r2SCAN run on PtY2 (space group Pnma), +2% biaxial strain in the (100) plane, other dimensions held finished: average nearest-neighbor distance = 2.834 Å, shortest bond length from Y to its first coordination sphere = 2.818 Å, largest Y–ligand distance in the first coordination shell = 3.076 Å
r2SCAN run on Ge4S2SeSn4Te5 (space group P2/m) finished: cell volume per atom = 26.8 Å³/atom